DFT results

We ran BLYP on the (001) surface of WSi2O6 (space group C2/c) (4.8 Å film) and found that its D(E) averaged from about 0.2 eV below to about 0.2 eV above EF is 0.294 states/eV per atom.

We ran r²SCAN on the (010) YIrSi surface (space group Pnma) (6.3 Å film) and found that its D(E) averaged from about 0.2 eV below to about 0.2 eV above EF is 0.534 states/eV per atom.

When ZrTiSn (space group I4/mmm) is calculated with GAM, the D(E) averaged from about 0.2 eV below to about 0.2 eV above EF is 0.974 states/eV per atom.

When TiTa2NbC4 (space group P4/mmm) is calculated with r²SCAN+SOC (remark: doubtful), the D(E) averaged from about 0.2 eV below to about 0.2 eV above EF is 0.331 states/eV per atom.